Calculated properties

Formula  Symmetry  Case  Theory  Remark  Result
MoNb₄Ta  Cmmm, No. 65  -1% uniaxial strain along [100]  DFT-HSE06  -  computed E_g 0.0 eV
InRhRuSn  F-43m, No. 216  -  DFT-PBEsol  -  V/N 16 Å3/atom
AsBa₃Br₂SbSr  Pm, No. 6  -  PET-MAD-S 1.6 (machine-learned potential)  -  G_VRH 15.43 GPa; Hill-averaged Young's modulus 38.23 GPa; Γ-point frequency of the computational cell's topmost phonon branch 144.4 cm^-1; alloy formation enthalpy from the P2/m parent compounds Sr₄AsSbBr₂ and Ba₄AsSbBr₂ 6.196 meV per atom; Poisson's ratio (Voigt–Reuss–Hill average) 0.239; longitudinal wave velocity of the polycrystalline aggregate 3.157 km/s
SrHg2Ga2  I4/mmm  -  DFT-r2SCAN  -  density of electronic states g(E) within roughly 0.2 eV on either side of the Fermi level 0.353 states/eV per atom
Ag2IrNiCu2Al2  P-4m2  -  DFT-PBEsol  -  lowest q = 0 optical phonon frequency ν_opt (minus sign if imaginary) 86.48 cm^-1; ρ_ab (phonon-limited, 300 K) 10.90 μΩ-cm; phonon-limited resistivity along the c axis at room temperature 6.362 μΩ-cm; λ_ep 0.227; mean free path of electrons at room temperature 13.97 nm
Rb₂SnTe₄Zn  I-42m, No. 121  -  DFT-PBEsol  -  hole conductivity effective mass (directional harmonic mean) 0.657 m0; G_VRH 10.11 GPa; Hill-averaged Young's modulus 25.66 GPa; elastic stiffness coefficient c11 31.85 GPa; elastic stiffness coefficient c12 11.82 GPa
ordered GaAs₀.₅Sb₀.₅  I-42d, No. 122  -  WC  doubtful: it includes the strain energy of another functional's geometry  ΔH_f -0.2 eV/atom
Mo₂TaTi  Fm-3m, No. 225  -  DFT-PBEsol  -  lattice parameter along the a axis 6.322 Å; crystallographic density D_x 11.06 g/cm3; avg. NN distance r_NN 2.737 Å
BaGaPdSi₂  I4mm, No. 107  -  DFT-r2SCAN  -  product of resistivity and electron mean free path along the c direction 18.96 10⁻¹⁶ Ω m²
NbTaV  Imma, No. 74  +1.5% shear strain between [100] and [001]  DFT-HSE06  without LO-TO splitting  highest phonon wavenumber at q = 0 (without LO–TO splitting) 316 cm^-1
GeHgSe₂  R3m, No. 160  on the lattice of SnHgSe2  DFT (LDA)  -  lowest q = 0 optical phonon frequency ν_opt (minus sign if imaginary) 29.27 cm^-1
Mo6SnPt  Pm-3  -  PBEsol+DMFT  -  largest screened d-shell local moment in the paramagnetic phase 0.049 Bohr magnetons; largest instantaneous d-electron local moment 1.773 Bohr magnetons; quasiparticle mass enhancement factor m*/m_b 1.100